Computed values

Task: estimate the HSE06 on r2SCAN geometries result for ZnO (P63mc) with S on 6.25% of the O sites (2.6×10²¹ cm⁻³) (periodic array of neutral dopants, at the undoped r2SCAN lattice, no spin-orbit coupling) (remark: not checked against measurements; the valence band edge is ill-defined).
Answer: computed mean energy of the S p level in the gap (above the valence band edge) 0.34 eV, computed bottom of the S p level in the gap (above the valence band edge) 0.28 eV, computed top of the S p level in the gap (above the valence band edge) 0.51 eV, occupied fraction of the S p-like level inside the energy gap 100 % and share on S of the S p level in the gap 30 %